rVV10 predicts that HfZr₄S₃Se₇ [No. 156] has a theoretical bandgap of 0.3 eV.
r2SCAN gives Zr₃Co₄Ge₄ [No. 71] a ΔHf of -0.6 eV atom⁻¹.
r2SCAN predicts that SrBi2O6 [P-31m] (at 9 GPa) has a static dielectric constant κ of 11.
v2-sregTM predicts that ZrV3C4 [Pmm2] (on the lattice of TiV3C4) has a density of states N(E) averaged over approximately EF ± 0.2 eV of 0.469 states/eV per atom.
PET-OMat-S (machine-learned potential) predicts that HgNi [No. 221] has a ΔHf of 0.2 eV atom⁻¹.
RS-DDH predicts that In2AlP2As [I-4m2] (on the lattice of Ga2AlP2As) has a theoretical minimum direct energy gap of 2.207 eV.
SG4 predicts that ditantalum hydride (Ta₂H) [No. 141] has a V/N of 13 Å3/atom.
HISS predicts that CuSnSb₂ [No. 65] has a lowest ω_opt(Γ) (< 0 if imaginary) of 53.72 1/cm.
HSE06 predicts that hexagonal gadolinium oxide ((101̄0) biaxial strain, ε = -3.6%) has a largest atomic spin magnetic moment of 6.922 μB, a strain-induced change in total energy of 16.53 meV atom⁻¹ and a mean in-plane stress (negative in compression) of -5.360 GPa.
LDA predicts that Fe₇Al₂ [No. 164] has a net magnetic moment μ of 1.4 μB/atom.
BLYP predicts that Sc₂HfIr₂ [No. 164] has a V/N of 21 Å3/atom.
PBEsol predicts that RbKNa₂MgZn₃P₄ [No. 8] (remark: doubtful) has a static dielectric constant κ of 16.
PBEsol predicts that Mn₅Si [No. 155] has an incompressibility of 273 GPa.
vdW-DF-cx predicts that Na2La2SSe3 [P3m1] has an electron band mass of 0.61 mₑ.
PBEsol gives LaMnCo₂ [No. 166] a net magnetic moment μ of 0.9 μB/atom.
PBEsol predicts that CsRb3S2 [P-4m2] (on the lattice of CsRb3Se2) has a theoretical bandgap of 1.7 eV.
MACE-MPA-0 (machine-learned potential) predicts that Be2ZnCdSe4 [Pm] has a ΔHf of -0.7 eV atom⁻¹.
PBEsol gives Hf₂TaW₂N₅ [No. 156] a C33 of 722.3 GPa, a C44 of 165.3 GPa, a Poisson's ratio (Hill) of 0.251, a polycrystalline longitudinal sound velocity of 6.251 km/s, a transverse sound velocity vt of the polycrystalline aggregate of 3.607 km/s and a Debye temperature from elastic wave velocities of 539.8 K.
PBEsol gives NiAu₂Ag [No. 8] a mean nearest-neighbour (NN) distance of gold for a coordination number of 12 of 2.796 Å and a mean nearest-neighbour (NN) distance of nickel for a coordination number of 12 of 2.776 Å.
HSE06 predicts that Au₂Cu₂SnBi [No. 107] has a lowest ω_opt(Γ) (< 0 if imaginary) of 34.20 1/cm.
r²SCAN+SOC gives Mg₄ZnCd₃In₄ [No. 215] a V/N of 24 Å3/atom.
MACE-MPA-0 (machine-learned potential) predicts that Pt2AuAl [P4/mmm] (remark: without LO-TO splitting) has a highest optical phonon frequency at Γ of 179 1/cm.
LC-ωPBE+SOC predicts that HfTiN2S [I4mm] (remark: without LO-TO splitting) has a highest optical phonon frequency at Γ of 711 1/cm.
HSE06 gives Sr₂Ca₂Mg₂SbAsP₂ [No. 8] a V/N of 27 Å3/atom.
r2SCAN predicts that LaCd₂SnGe [No. 107] has a ρ × λ parallel to the c axis of 13.44 10⁻¹⁶ Ω m².
PET-MAD-S 1.6 (machine-learned potential) predicts that NaSrBi [No. 216] (remark: without LO-TO splitting) has a highest optical phonon frequency at Γ of 137 1/cm.
B3PW91 gives CaHg₃F₈ [No. 221] (remark: doubtful: it includes the strain energy of another functional's geometry) a mixing enthalpy with respect to Fm3̄m CaF₂ and Fm3̄m HgF₂ of -0.826 meV atom⁻¹.
r2SCAN gives Mg₂Zn₅Se₂Te₅ [No. 160] an electron band mass of 0.18 mₑ.
HSE06 predicts that Au₂CdSnTe₄ [No. 121] has a theoretical bandgap of 0.0 eV.
r2SCAN predicts that NaZnSH [No. 166] has a V/N of 17 Å3/atom.
PBEsol predicts that GeSiO4 [Cmmm] (+2% biaxial strain in the (001) plane) has a lowest ω_opt(Γ) (< 0 if imaginary) of 186.4 1/cm, an average κL at 300 K of 36.56 W m-1 K-1 and an average κL at 300 K (isotopically pure) of 37.84 W m-1 K-1.
PBEsol gives MnGa2S2O2 [C2] (remark: not the ground state) a net magnetic moment μ of 0.7 μB/atom.